Formula  Space group  Case  Functional  Remark  Result
amorphous In-Ga-Zn oxide (In:Ga:Zn = 5:1:6)  -  H atom (of a hydroxyl; nearest O at 0.996 and 1.68 Å; its O has In at 2.24 Å (which has 6 O), In at 2.28 Å (6 O), In at 2.34 Å (6 O)) at interstitial H (charge +1; as a hydroxyl; nearest metals Zn at 2.4 Å, In at 2.5 Å, In at 2.6 Å, In at 2.7 Å and In at 3.0 Å)  r2SCAN  such values missed their lab check, which had only other elements; a learned potential made the glass; the structure isn't a minimum in HSE06  quadrupole coupling C_Q of ²H 0.201 MHz; field-gradient asymmetry η 0.01
bare NiAl(110)  -  ordered monolayer of the alkyne C10H18 (R-C≡CH → RCC* + ½ H2, R = octyl), 4.33 molecules per nm², 1 per cell  r2SCAN+rVV10 on rev-vdW-DF2 geometries  this kind of calculation missed its lab check; such changes were mostly too negative  change in work function on coating -1.50 eV
wurtzite AlN  -  pair made of a vacant N site and a Ca-for-Al substitution, charge +1, spin 1/2, about Cs symmetry, nucleus: Al with 4 N at 1.87 to 1.93 Å, 2.97 Å from the atom with the most spin, mean of 2 alike  r2SCAN on HSE06 geometries  -  net spin on the atom (in its Voronoi cell) 0.003 electrons
Si(110) with adsorbed H covering the rest of the surface  -  band of the bend of SiH bonded to three Si (6 modes per cell) beside the reacting site before the step SiHCl3(g) → SiHCl2* + Cl* (at two bonded surface atoms (bare Si and bare Si)), computational cell 1.3 nm² in area  rev-vdW-DF2  -  harmonic wavenumber (intensity-weighted mean) 601 cm-1
Mo  Im-3m, no. 229  (100) cleavage through a layer of substitutional Ti on Mo sites, 2.52 Ti atoms/nm² (1 per 4 primitive surface cells), charge-neutral supercell, cleaved between atomic layers 1.58 Å apart  r2SCAN  not checked against measurements; r2SCAN probably overstates the clean faces' magnetism  change in the rigid work of separation per Ti atom (from the pure crystal's) -0.42 eV; peak traction (in rigid separation) 42.9 GPa; relative change in the peak traction (from the pure crystal's) 0.1 %
non-crystalline In–Ga–Zn oxide with [In]:[Ga]:[Zn] = 4:1:1  -  O atom (bonded to 3 In and 1 Ga at 1.93 to 2.26 Å), no defects, quench #5  r2SCAN  such values missed their lab check; a learned potential made the glass  quadrupole coupling C_Q of ¹⁷O -2.34 MHz; field-gradient asymmetry η 0.58
octafluorocyclobutane adsorbed on GaN(0001), with NH2 on three in four of the top Ga atoms and NH3 on the rest  -  not dissociated, surface concentration 0.95E14 cm-2  rev-vdW-DF2//r2SCAN+rVV10  not checked against measurements; the slab has an unscreened polarization field  adsorption energy (negative if bound) -0.26 eV
bare Ru(0001) slab  -  C atom (in CH3; bonded to 3 H, and to 3 Ru of the surface; one of 3 alike) of the adsorbed product of the step AlMe2* → AlMe* + Me* (earlier: AlMe3 monomer dissociates at its bond to Me), surface concentration Γ = 0.99 nm⁻²  r2SCAN ΔSCF on r2SCAN+rVV10 geometries  its lab check passed, but had no case like this; one Me had left the Al atom beforehand, which the equation doesn't show; the product may have lower forms  core-level C 1s binding energy (from the Fermi level, calibrated to one measured line) 284.22 eV
Ta_Zr in a-Zr41Si11N48  -  averaged over the different sites  PBEsol on r2SCAN geometries  not checked against measurements; a learned potential made the glass; the electronic state varies in some hops; sites were chosen for an easy hop of the host's atom  barrier to hop into a neighbouring Zr vacancy 2.33 eV; activation energy of the vacancy hop relative to Zr's own (barrier difference less binding) 0.32 eV
α-Al2O3  R-3c, no. 167  pair made of a N-for-O substitution and a Ge-for-Al substitution, charge -1, spin 1/2, about C1 symmetry, nucleus: O with 3 Al at 1.82 to 1.95 Å and 1 Ge at 2.21 Å, 2.21 Å from the atom with the most spin  DD-PBE0 on HSE06 geometries  this charge is never the stable one  isotropic ¹⁷O hyperfine coupling a -56.4 MHz; axial ¹⁷O hyperfine coupling b (A∥ = a + 2b) -8.95 MHz; quadrupole coupling eQVzz/h of ¹⁷O 2.38 MHz; net spin on the atom (in its Voronoi cell) 0.058 electrons
amorphous In-Zn-O with In:Zn = 1:5  -  O atom (neighbours Zn at 1.96 Å (which has 4 O), Zn at 2.00 Å (5 O), In at 2.16 Å (6 O), In at 2.18 Å (6 O)), sample 1, generated by quenching, no defect introduced, smeared by 1 eV, energy axis anchored to the peak position measured for ZnO  r2SCAN with half a core hole  not checked against measurements; a learned potential made the glass  peak cross-section of the O K-edge absorption (1st of 2 peaks) 0.80 Mb; peak cross-section of the O K-edge absorption (2nd of 2 peaks) 1.08 Mb
Q³ α-cristobalite SiO2(101) surface (4.9 SiOH nm⁻²)  -  loss peak (mostly the antisymmetric C-H stretch of CH3 bonded to Si) in the infrared difference spectrum (after less before, reacting groups only, field normal to the surface, 20 cm-1 line width) of the step O-SiMe3* + MoO2Cl2 → O-MoO2Cl* + SiMe3Cl (earlier: SiMe3(NMe2) binds at O-H and loses NMe2 as HNMe2), computational cell 1.6 nm² in area  r2SCAN+rVV10  such values missed their lab check in r2SCAN+rVV10; the product may have lower forms  harmonic wavenumber 3097 cm-1
gas-phase formation of Rh(HCOO)F5 and HF from RhF6 and HCOOH by protonolysis  -  -  ωB97X-D3(BJ)  a species has a lower, rearranged form  reaction entropy at 298 K and 1 bar -3.4 J/(mol K); zero-point contribution to the reaction enthalpy -10.7 kJ/mol
amorphous In-Ga-O with In:Ga = 1:1  -  Ga atom (with a share of the trapped electrons; neighbours O at 1.91, 1.92, 2.04 and 2.08 Å; nearest metal Ga at 3.00 Å; 1.52 Å from the defect) at an O vacancy (charge 0; the missing O was bonded to 3 In and 1 Ga; nearest metals Ga at 1.5 Å, In at 2.0 Å, In at 2.4 Å, In at 2.5 Å and Ga at 3.5 Å)  r2SCAN  a learned potential made the glass  gain of s electrons in the atom's sphere (relative to the same atom without the defect) 0.08
Ti5Si3  P63/mcm  Fe migration by the vacancy mechanism, on Ti's site, paired with a vacancy of Ti  RPBE on r2SCAN geometries  -  magnetic moment of Fe (in the lowest state) 1.61 μB
wurtzite Al0.86Sc0.14N(0001) film sandwiched between V-terminated VN(111) electrodes under short-circuit conditions  -  8 cation layers thick, ordered alloy with minority cations in zigzag chains, rock-salt VN strained to match the film, abrupt interfaces, single domain  r2SCAN+rVV10  not checked against measurements  lower principal strain of the electrode to fit the film (positive if tensile) -3.7 %; higher principal strain of the electrode to fit the film (positive if tensile) -3.4 %
adsorbate-free Ni(111) surface  -  ordered monolayer of the sulfonic acid C8H18O3S (R-SO3H → RSO3* + ½ H2, R = octyl), molecules packed at 3.85 per nm², 1 to a cell  BEEF-vdW on rev-vdW-DF2 geometries  this kind of calculation missed its lab check; such changes were mostly too negative  change in work function on coating -0.22 eV
near-interface Zn_Si in a-SiO2/a-InGaZnO4 (model 2)  -  d = 1.9 Å from interface 2 into a-SiO2, local coordination 4 × O  r2SCAN  one site in one model; a metastable level in HSE06; includes a wider rearrangement of the stack; involves a charge at which the stack's own anions bond to each other; the same calculation in HSE06 missed its lab check  transition level above valence band of amorphous InGaZnO4 (0/-1) 0.76 eV
clean C54-TiSi2(001)  -  S atom (bonded to Si and Ti of the surface) of reacted SO2 (split into 2 × O (on Si and Ti) and S (on Si and Ti)), surface concentration Γ = 0.64 nm⁻²  r2SCAN ΔSCF on r2SCAN+rVV10 geometries  not checked against measurements; the thin slab distorts; the surface is metastable, as it has a lower form; other products may be lower  core-level S 2p3/2 binding-energy shift (relative to S bonded to 2 O in gaseous SO2, after adding the adsorbate-free surface's work function) -10.27 eV; initial-state part of the S 2p3/2 shift (relative to S bonded to 2 O in gaseous SO2, after adding the adsorbate-free surface's work function) -5.43 eV; final-state (screening) part of the S 2p3/2 shift (relative to S bonded to 2 O in gaseous SO2, after adding the adsorbate-free surface's work function) -4.84 eV
amorphous Ga-Zn-O with Ga:Zn = 1:2  -  24 Ga atoms, no defects, quench #4  HSE06 on r2SCAN geometries  such values missed their lab check; a learned potential made the glass  mean size of the quadrupole coupling C_Q of ⁷¹Ga (over all) 15.1 MHz; mean size of the quadrupole coupling C_Q of ⁷¹Ga (over the 19 bonded to 4 O) 15.5 MHz; mean size of the quadrupole coupling C_Q of ⁷¹Ga (over the 5 bonded to 5 O) 13.3 MHz
HfZrO4  Pc, no. 7  pair made of an Y-for-Zr substitution and a C-for-O substitution, polar orthorhombic phase, Hf and Zr in alternate (001) planes, charge +2, spin 1/2, on the O site with 2 Hf and 2 Zr at a mean 2.19 Å, about C1 symmetry, nucleus: Y with 7 O at 2.11 to 2.82 Å, part of the defect, 3.3 Å from the atom with the most spin  DD-PBE0 on HSE06 geometries  -  net spin on the atom (in its Voronoi cell) -0.002 electrons
non-crystalline In–Ga–Zn oxide with [In]:[Ga]:[Zn] = 1:4:1  -  O atom (bonded to 2 In, 1 Ga and 1 Zn; 3.79 Å from the defect) at an O vacancy (charge 0; the missing O was bonded to 2 Ga; nearest metals Ga at 1.7 Å, Ga at 1.7 Å, Zn at 2.7 Å, Ga at 2.9 Å and Zn at 3.1 Å)  r2SCAN  not checked against measurements; a learned potential made the glass; with the core hole its sign may differ  initial-state O 1s binding-energy shift (relative to its element's mean in the defect-free film) 0.40 eV; initial-state O 1s binding-energy shift (relative to the same atom without the defect) -0.13 eV
amorphous Ga2O3  -  Ga atom (bonded to 6 O; 3.91 Å from the defect) at an O vacancy (charge +2; the missing O was bonded to 3 Ga; nearest metals Ga at 1.6 Å, Ga at 2.1 Å, Ga at 2.2 Å, Ga at 3.1 Å and Ga at 3.3 Å)  r2SCAN  not checked against measurements; a learned potential made the glass; includes a lasting rearrangement of the glass; without the cell's charged background, about 0.2 eV higher per unit of positive charge; with the core hole its sign may differ  initial-state Ga 1s binding-energy shift (relative to its element's mean in the defect-free film) -0.32 eV; initial-state Ga 1s binding-energy shift (relative to the same atom without the defect) 0.02 eV
RuCp2 adsorbed on hydroxylated monoclinic ZrO2(-111), with 2.3 terminal OH, 2.3 bridging OH and 2.3 H2O per nm²  -  not dissociated, surface concentration 0.75E14 cm-2  r2SCAN+rVV10  -  deformation energy of the surface 0.30 eV; deformation energy of the adsorbate 0.03 eV; interaction energy of the deformed adsorbate and surface -1.14 eV; nonlocal dispersion term of the adsorption energy -0.54 eV
Si–N scission by OH⁻(aq) at Si(NH2)2-NH in cyclo-Si(NH2)2NH(SiH2NH)3 (Si3N4 cluster model)  -  3 additional explicit water molecules, 1 M etchant, associative mechanism  ωB97M-V/SMD//B3LYP-D4  this method missed its lab check; ωB97M-V's Si-N barriers are far below those from measured etch rates  Gibbs energy barrier at 25 °C (largest rise from the reactants or any minimum reached first) 73.7 kJ/mol; log10 of the Eyring rate per bond in s⁻¹ (25 °C, 1 mol/L of etchant) -0.1; log10 of the second-order Eyring rate constant per bond in L mol⁻¹ s⁻¹ (25 °C, dilute limit) -0.1
interstitial O near the interface of Al2O3 on GaN(0001)  -  3.8 Å into the amorphous Al2O3 from interface 1, the Ga face, (0001), of GaN against Al2O3, bonded to 2 Al + 1 O at charge 0, bonded to 3 Al at charge -2  HISS  one site in one model; the same calculation in HSE06 missed its lab check  effective correlation energy U (charge -1) -0.68 eV
As vacancy near the pseudomorphic In0.5Ga0.5As/InP(001) interface  -  d_int = 3.7 Å in In0.5Ga0.5As (interface #1), 1NN shell: 2 Ga, 2 In  HSE06  one site in one model; a metastable level; this method missed its lab check  vertical level above valence band of In0.5Ga0.5As (charge +3 to +2) 0.55 eV; relaxation energy after the vertical transition (charge +3 to +2) 0.50 eV; mass-weighted displacement ΔQ between the charge states (+3/+2) 10.0 amu^½ Å
a shorted capacitor of polar (Pca21) Hf0.5Zr0.5O2 (001) between Mo(110) electrodes  -  8 cation planes thick, ordered alloy, bcc Mo strained to fit the film, abrupt single-domain model, polarization counted from cubic fluorite, polarized from bottom to top, with one added H atom between cation planes 3 and 4 from the bottom, one per 79 Å², neutral cell, planes counted from the interface that the polarization points away from  r2SCAN+rVV10  not checked against measurements  mean cation Bader charge in cation plane 7 2.66 e; mean cation Bader charge in cation plane 8 2.25 e
amorphous In-Ga oxide (In:Ga = 3:1)  -  In atom (bonded to 6 O; 2.81 Å from the defect) at interstitial H (charge -1; as a hydroxyl; nearest metals In at 2.4 Å, Ga at 2.6 Å, In at 2.6 Å, In at 2.7 Å and In at 2.8 Å)  HSE06 on r2SCAN geometries  such values missed their lab check, which had only other elements; a learned potential made the glass; it may ionize in a larger cell; metals trap two of the electrons, and in HSE06 such forms are almost never as stable as charge +1  quadrupole coupling C_Q of ¹¹⁵In 105 MHz
Al_In near the a-Al2O3/a-In3GaZn2O8 interface  -  3.1 Å into the amorphous In3GaZn2O8 from interface 1, at a site bonded to 4 O, Fermi level at the VBM of amorphous In3GaZn2O8, against fcc Al and tetragonal In  HSE06  one site in one model; includes a wider rearrangement of the stack; a hybrid's energy for a metal is a doubtful reference; not checked against measurements  formation energy (charge 0) -3.65 eV
gaseous Co(NMe2)  -  name: (dimethylamido)cobalt  binary-encounter-Bethe (BEB) theory on Hartree-Fock orbitals with an ωB97M-V threshold  not checked against measurements; its ionization threshold is unsure; a ground state's spin is unsure; spin-contaminated  total electron-impact ionization cross section at 200 eV 10.0 Å²; total electron-impact ionization cross section at 500 eV 6.28 Å²; total electron-impact ionization cross section at 1000 eV 3.94 Å²
*SiI3OCH3 → *SiI2OCH3 + *I on NbSi2(10-12) (Si-terminated)  -  -  rev-vdW-DF2  further bonds break past the saddle  Si-I distance in the transition state (breaking bond) 2.76 Å; magnitude of the transition state's imaginary frequency (rigid slab) 26 cm-1; net Bader charge on the adsorbate in the transition state -0.34 e; zero-point correction to the forward barrier -0.03 eV